With TM, we obtain for Pd4S (P-421c) a volume of 15 Å³/atom.
Calculations on Sc9Bi3CN2 (P-3m1) with TM (remark: doubtful: it includes the strain energy of another functional's geometry) yield a formation energy of -1.0 eV/atom.
With r2SCAN, we obtain for Co1 Fe1 Pt2 (Cm, #8) a calculated band gap of 0.0 eV.
Calculations on the (010) surface of Zr2IrZn (P21/m) (6.5 Å film) with PBEsol yield a surface energy of 2.0 J/m2.
Calculations on N1 Ti1 V2 (P4/nmm, #129) with PET-OMat-S (machine-learned potential) yield a volume of 12 Å³/atom.
Calculations on Si at the C position (Si_C) (site 1 of 6) in C6 Cr1 Mo3 Ta2 (P3m1, #156) (1 in 24) with SCAN+rVV10 yield a density of states within about 0.4 eV of the Fermi level of 0.445 states/eV per atom.
Calculations on a (10-10)-oriented Al1 Ni1 Yb1 surface (P-62m, #189) (5.7 Å film) with HSEsol yield a calculated band gap of 0.0 eV.
With PBEsol, we obtain for Ge substituting for C (site 4 of 6) in Zr2Ta2AlC3 (P3m1) (1 in 24) a density of states within about 0.4 eV of the Fermi level of 0.357 states/eV per atom.